DFT results

formula & system & theory & remark & result \\
\hline
Rh(acac) adsorbed on Rh(111) precovered with 2.5 I per nm² & 1.57 nm² cell, acac: acetylacetonate & optB88-vdW//rev-vdW-DF2 & the same calculation in rev-vdW-DF2 missed its lab check on clean surfaces & formation energy (against Rh(s), CH4(g), H2O(g) and H2(g)) 5.04 eV \\
incoming H atom adsorbed on Ru(0001) with 3.9 CN per nm² already on the surface & periodic surface cell of 1.02 square nanometres & r2SCAN+rVV10//rev-vdW-DF2 & the same calculation in rev-vdW-DF2 missed its lab check on clean surfaces & formation energy (against H2(g)) -0.58 eV; change in adsorption energy from the clean surface (positive if weaker) 0.15 eV \\
TaH2Cp adsorbed on N-terminated ε-TaN(10-11) & - & r2SCAN+rVV10//rev-vdW-DF2 & the same calculation in rev-vdW-DF2 missed its lab check & formation energy (against Ta(s), CH4(g) and H2(g)) 2.49 eV \\
O vacancy near the o-Hf₀.₅Zr₀.₅O₂(100)/a-Al₂O₃ interface & 0.0 Å into the amorphous Al2O3 from interface 1, at a site bonded to 2 Al + 1 Hf + 1 Zr, Fermi level at the VBM of orthorhombic Hf0.5Zr0.5O2, against O2 molecules & HSE06 hybrid DFT & one site in one model; not checked against measurements & formation energy (charge +1) 1.81 eV; formation energy (charge 0) 6.30 eV; formation energy (charge -1) 11.59 eV; formation energy (charge -2) 17.33 eV \\
CH₃CCHC(CH₃)O adsorbed on the Mo(110) surface & - & rev-vdW-DF2 & this method missed its lab check & formation energy (against CH4(g), H2O(g) and H2(g)) 2.28 eV \\
Cu(dmap) adsorbed on Al-terminated θ-CuAl2(001) & dmap: 1-dimethylamino-2-propoxide & rev-vdW-DF2 & this method missed its lab check & formation energy (against Cu(s), CH4(g), H2O(g), NH3(g) and H2(g)) 2.63 eV \\
substitutional N at the O site in amorphous InGaZnO₄ quenched at 270 K/ps & O site with bond lengths of 1.87, 1.98 Å (O–Zn) and 2.08, 2.22 Å (O–In) before defect formation, ε_F at the CBM, μ = ½E(N₂) and ½E(O₂) & DD-PBE0 & a learned potential made the glass; not checked against measurements, and a related check on crystals missed; one site in one model & formation energy (charge -1) 3.57 eV \\
S on O's site near the interface of amorphous Al2O3 on monolayer MoS2 & 1.0 Å into the amorphous Al2O3 from interface 1, at a site bonded to 3 Al, Fermi level at the VBM of monolayer MoS2, against orthorhombic S8 and O2 molecules & HISS & one site in one model; includes a wider rearrangement of the stack; not converged with the cell's size; not checked against measurements & formation energy (charge +2) 1.69 eV; formation energy (charge +1) 2.65 eV \\
SiN adsorbed on the Ir(111) surface & - & optB88-vdW//rev-vdW-DF2 & the same calculation in rev-vdW-DF2 missed its lab check & formation energy (against NH3(g), SiH4(g) and H2(g)) -0.36 eV \\
substitutional F at the O site in a-InGaZnO with In:Ga:Zn = 1:4:1 & O site originally coordinated by two Ga (1.82, 1.83 Å) and one Zn (2.02 Å), Fermi level at the CBM, referenced to ½F₂ and ½O₂ & HSE06 hybrid DFT & a learned potential made the glass; not checked against measurements; one site in one model & formation energy (charge +1) 0.20 eV \\
V_Ge near the fully strained Si₀.₇₅Ge₀.₂₅/Si(001) heterointerface & 3.4 Å into the Si0.75Ge0.25 from interface 1, at a site bonded to 2 Ge + 2 Si, Fermi level at the VBM of Si0.75Ge0.25, against Ge & HISS & one site in one model; includes a wider rearrangement of the stack; not checked against measurements & formation energy (charge 0) 4.06 eV; formation energy (charge -1) 4.72 eV; formation energy (charge -2) 5.67 eV \\
Nb(cyclo[CCHCHCHCH]) adsorbed on Si-terminated NbSi2(10-12) & - & optB88-vdW//rev-vdW-DF2 & the same calculation in rev-vdW-DF2 missed its lab check & formation energy (against Nb(s), CH4(g) and H2(g)) 3.94 eV \\
CHC adsorbed on Si-terminated NiSi2(111) & - & rev-vdW-DF2 & this method missed its lab check & formation energy (against CH4(g) and H2(g)) 3.74 eV \\
CH₃N(CH₃)CHC(CH₃)O on Ni-terminated δ-Ni₂Si(100), axes b < a < c & - & RPBE//rev-vdW-DF2 & the same calculation in rev-vdW-DF2 missed its lab check & formation energy (against CH4(g), H2O(g), NH3(g) and H2(g)) 6.21 eV \\
CHC(CF)O adsorbed on the Cu(111) surface & - & RPBE//rev-vdW-DF2 & the same calculation in rev-vdW-DF2 missed its lab check & formation energy (against CH4(g), H2O(g), HF(g) and H2(g)) 8.02 eV \\
SiCl₂F on the Si-terminated (111) surface of CoSi₂ & - & RPBE//rev-vdW-DF2 & the same calculation in rev-vdW-DF2 missed its lab check & formation energy (against HF(g), SiH4(g), HCl(g) and H2(g)) -2.82 eV \\
an O vacancy near the interface of amorphous Al2O3 on bixbyite In2O3(001) & 1.9 Å into the amorphous Al2O3 from interface 1, at a site bonded to 3 Al, Fermi level at the VBM of bixbyite In2O3, against O2 molecules & HSE06 hybrid DFT & one site in one model; includes a wider rearrangement of the stack; not converged with the cell's size; a lower structure may be missing; not checked against measurements & formation energy (charge +2) -2.84 eV \\
SiHBr2 adsorbed on Si/Ti-terminated C54-TiSi2(131) (axes a < b < c) & - & optB88-vdW//rev-vdW-DF2 & the same calculation in rev-vdW-DF2 missed its lab check; some starts fell apart, so it may be short-lived & formation energy (against HBr(g), SiH4(g) and H2(g)) -3.79 eV \\
Ti(C2H5)CpCl2 adsorbed on Al-terminated γ-TiAl(110) & - & rev-vdW-DF2 & this method missed its lab check & formation energy (against Ti(s), CH4(g), HCl(g) and H2(g)) 2.55 eV \\
H_i in the interfacial region of GeO₂ on Ge(001) & 1.7 Å into the amorphous GeO2 from interface 1, bonded to 1 O at charge +1, bonded to 1 H at charge -1, Fermi level at the VBM of Ge, against H2 molecules & r2SCAN meta-GGA & one site in one model; its rebonding leaves an atom further out short of a bond; the defect moves or rebonds away from this site; its depth differs with its charge; not checked against measurements & formation energy (charge -1) 0.53 eV \\
peroxide O-O bond arising from self-trapping of holes (net charge +2) in amorphous In-Ga-Zn-O with [In]:[Ga]:[Zn] = 3:2:1 & on atoms within a few Å of an O site at the top of the valence band, originally bonded to Ga at 1.96 Å, Zn at 1.97 Å, Zn at 2.04 Å, In at 2.32 Å, Fermi level at the conduction band minimum, against the perfect film & HISS & a learned potential made the glass; not checked against measurements, and a related check on crystals missed; one site in one model & formation energy (charge +2) 3.62 eV \\
Mo/N-terminated β-Mo₂N(001) with adsorbed MoBr & - & RPBE//rev-vdW-DF2 & the same calculation in rev-vdW-DF2 missed its lab check & formation energy (against Mo(s), HBr(g) and H2(g)) -0.16 eV \\
amorphous gallium zinc oxide (5:1 Ga:Zn) with one O replaced by N & in place of an O atom that had three Ga neighbors at 1.84, 1.92 and 1.96 Å, Fermi level at the bottom of the conduction band, with 1/2 N₂ and 1/2 O₂ as references & DD-PBE0 & a learned potential made the glass; not checked against measurements, and a related check on crystals missed; a single hole may be bound too weakly; one site in one model & formation energy (charge 0) 4.72 eV \\
Ni(CH3CH(CH3)NCHCHNC(CH3)CH3)(iPr-dad) adsorbed on Al/Ni-terminated NiAl(110) & iPr-dad: 1,4-diisopropyl-1,4-diazabutadiene & RPBE//rev-vdW-DF2 & the same calculation in rev-vdW-DF2 missed its lab check & formation energy (against Ni(s), CH4(g), NH3(g) and H2(g)) 20.88 eV \\